[r2SCAN] Fe3NiSi (space group P213): shear modulus = 83.8 GPa, E-modulus = 219 GPa, Poisson ratio = 0.30, calculated density = 7.31 g/cc, hydrostatic bulk modulus = 186 GPa, A^U = 0.00
[r2SCAN] Y₂MgRh₅Ge₂ (space group P4/mbm): imaginary dielectric function ε_2 (interband only) at 3 eV = 9.5, imaginary dielectric function ε_2 (interband only) at 5 eV = 8.4
[r2SCAN] LaTiIr (space group P4/nmm): La 5d projected DOS at the Fermi level (states/eV per La atom) = 1.38, La 4f projected DOS at the Fermi level (states/eV per La atom) = 0.14, Ti 3d projected DOS at the Fermi level (states/eV per Ti atom) = 1.30, Ir 5d projected DOS at the Fermi level (states/eV per Ir atom) = 0.33
[r2SCAN] LaPtGeO (space group P4/nmm): imaginary dielectric function ε_2 (interband only) at 3 eV = 8.4, imaginary dielectric function ε_2 (interband only) at 5 eV = 7.1
[r2SCAN] ScHfGe₄ (space group Amm2) (remark: metallic, and in good metals electrons carry most of the heat): ratio of bulk to shear moduli (K/G) = 1.39, speed of sound (longitudinal) = 5.01 km s⁻¹, v_t = 3.03 km s⁻¹, Debye-averaged speed of sound = 3.35 km s⁻¹, Θ_D = 380 K, κ_ph,min = 0.89 W/m-K
[r²SCAN+U] Ni₂PdF₆ (space group P4₂/mnm): net magnetic moment μ = 0.00 Bohr magnetons per atom
[r2SCAN] MoAlGe (space group P3₂12): 4p-projected electron count per Ge site in the occupied bands = 2.7, germanium 4p band centre (filled states only, Fermi level at zero) = -3.89 eV
[r2SCAN] Ca2AuSn2 (space group C2/m): DOS at the Fermi level = 0.29 per eV per atom
[r2SCAN] La₂Ir₂Al₃ (space group C2/m): bandwidth of hyperbolic dispersion = 0.00 eV, average interband dielectric loss factor ε″ over the 800–2500 nm band = 33
[r2SCAN] Fe₂IrAl (space group F4̄3m): site-projected magnetic moment of Ir = 0.40 μB, site-projected magnetic moment of Al = -0.07 μB
[r2SCAN] Ca₃Pt₄Si₄ (space group Immm): unscreened plasma energy of the conduction electrons = 4.17 eV, minimum principal-axis bare plasma energy ħω_p,min = 2.83 eV, first (lowest) plasmon energy = 15.70 eV, −ε_1/ε_2 at 633 nm = 0.73, solar energy absorption of an opaque layer = 38 %, visible light transmission (VLT) through a 10 nm film = 43 %
[r²SCAN+U] KCrSnO4 (space group Pm): ΔE_hull = 19 meV atom⁻¹, calculated density = 4.40 g/cc, spin-orbit-corrected formation energy per atom = -2.089 eV per atom
[r2SCAN] Y₆P₃SeS₂ (space group C2/m): EFG V_zz (Se) = -1.28 ×10²¹ V/m², electric field gradient asymmetry η at the selenium nucleus = 0.80, EFG V_zz (S) = -0.49 ×10²¹ V/m², electric field gradient asymmetry η at the sulfur nucleus = 0.49, magnitude of e²qQ/h at the S site = 0.817 MHz, highest S NQR frequency = 0.425 MHz
[r2SCAN] Ba₂Mg₄AlGe₃ (space group P4̄m2): small-sphere absorption in water over the 400–700 nm range = 12 μm²/μm³, small-sphere absorption in water over the 700–1350 nm range = 8.1 μm²/μm³
[r2SCAN] IrTe₂ (space group Pa3̄), 193Ir nuclear gamma resonance (NGR) spectrum: Ir IS vs. Ir metal = -1.16 mm/s
[r²SCAN+rVV10] C₁₆H₁₆Cl₂N₄O₆ (space group P1̄): ΔE_hull = 218 meV atom⁻¹, cohesive energy (E_coh) = 4.92 eV per atom, calculated density = 1.58 g/cc